Calculated properties

Task: estimate the DFT (LDA) result for SiGe3S6Se2 (space group P1, No. 1).
Answer: reciprocal of the direction-averaged inverse hole effective mass 1.664 m_0

Q: What does AM05 give for Sr2CdSb2 (space group Cmc21, No. 36) (uniaxial strain ∥ [001]: -1%)?
A: The V/N is 32.9 A^3/atom.